PBEsol on HSE06 geometries predicts that substitutional Re in cubic carbon in Fd-3m (charge 0, spin 1/2, about D2d symmetry, nucleus: C with 4 C at 1.53 to 1.55 Å, 4.39 Å from the atom with the most spin, mean of 4 alike) has an isotropic HFCC for ¹³C of 1.90 MHz, an axial component b of the carbon-13 hyperfine tensor (A∥ = a + 2b) of 0.24 MHz and a net unpaired spin inside the atomic Voronoi polyhedron of 0.001 electrons.